1. Ba2IrH5 (P4/nmm): GGA-PBE energy of formation -0.56 eV per atom
2. nickel trifluoride (No. 149): r²SCAN energy of formation -1.92 eV per atom
3. Sc2RhPd (No. 225): GGA-PBE energy of formation -0.94 eV per atom
4. KLaRu2O6 (R32): r²SCAN energy of formation -1.92 eV per atom
5. Ti2Ru4GaAs (No. 123): r²SCAN energy of formation -0.72 eV per atom
6. Tl2NiMnCl6 (No. 123): r2SCAN+U energy of formation -1.27 eV per atom
7. HfCrB4 (Cmmm): r²SCAN energy of formation -0.69 eV per atom
8. manganese metagermanate (No. 51): r2SCAN+U energy of formation -1.93 eV per atom
9. Na5YO4 (P21212): r²SCAN energy of formation -1.93 eV per atom
10. ThRuI (No. 164): r2SCAN+rVV10 energy of formation -0.83 eV per atom
11. LuCrF5 (No. 15): r2SCAN+U+rVV10 energy of formation -3.57 eV per atom
12. CoCrVO7 (No. 1): r2SCAN+U energy of formation -1.69 eV per atom
13. sodium ferrate (No. 63): r2SCAN+U energy of formation -1.31 eV per atom [experiment: Na2FeO4 (phase not stated): formation enthalpy -251 kcal/mol]
14. Mg13TlPb5 (No. 156): r²SCAN energy of formation -0.12 eV per atom
15. Si2As2Te (Imm2): r²SCAN energy of formation -0.04 eV per atom
16. Ni6Fe3Se4S4 (No. 160): GGA-PBE energy of formation -0.34 eV per atom
17. GdMg4 (No. 166): GGA-PBE energy of formation -0.03 eV per atom
18. EuSeO4 (No. 88): r²SCAN energy of formation -1.80 eV per atom
19. NbTeSeBr2 (C2/m): r2SCAN+rVV10 energy of formation -0.80 eV per atom
20. NaCaAsO4 (No. 62): r²SCAN energy of formation -2.30 eV per atom
21. Fe3VO6 (No. 5): r2SCAN+U energy of formation -1.87 eV per atom
22. MoNi2P3 (No. 187): r²SCAN energy of formation -0.55 eV per atom
23. RbPdCrF6 (F-43m): r2SCAN+U energy of formation -2.51 eV per atom
24. CsCl-type titanium mononitride (No. 221): GGA-PBE energy of formation -0.81 eV per atom [experiment: TiN (cubic, Fm-3m): formation enthalpy -338 kJ/mol (298 K)]
25. Au4Al (No. 83): r²SCAN energy of formation -0.16 eV per atom
26. GdPt3 (Pm-3m): GGA-PBE energy of formation -0.94 eV per atom
27. Ba3AsI3 (No. 214): r2SCAN+rVV10 energy of formation -1.88 eV per atom
28. Rb2K2BaAs2 (No. 62): r2SCAN+rVV10 energy of formation -0.65 eV per atom
29. Sc6Ru2Al (No. 71): r²SCAN energy of formation -0.42 eV per atom
30. GdAlF6 (No. 225): GGA-PBE energy of formation -3.79 eV per atom
31. YRuGa3 (No. 221): r²SCAN energy of formation -0.63 eV per atom
32. RaCuMn2O6 (No. 8): r²SCAN energy of formation -2.01 eV per atom